* indium nitride: vdW-DF-cx lowest ω_opt(Γ) (< 0 if imaginary) 78.15 cm^-1